## process RuH4(g) + e⁻ → RuH3(g) + H⁺(g) + 2e⁻
ωB97M-V//ωB97X-D3(BJ) results
remark: not checked against measurements
thermochemical threshold Eth(0 K): 16.31 eV

## gas-phase dissociative ionization e⁻ + IrCp(SMe2) → Ir(SMe2)⁺ + Cp + 2 e⁻
B2GP-PLYP-D3(BJ)//ωB97X-D3(BJ) results
remark: not checked against measurements; a ground state's spin is unsure
thermochemical threshold Eth(0 K): 10.68 eV

## PF2 + Cl⁻ channel of DEA to gaseous PF2Cl
r²SCAN-D4//ωB97X-D3(BJ) results
remark: not checked against measurements
thermochemical threshold Eth(0 K): 0.11 eV

## gas-phase dissociative ionization e⁻ + NiH(acac) → NiH + acac⁺ (rearranged) + 2 e⁻, acac: acetylacetonato
r²SCAN-D4//ωB97X-D3(BJ) results
remark: not checked against measurements
thermochemical threshold Eth(0 K): 12.27 eV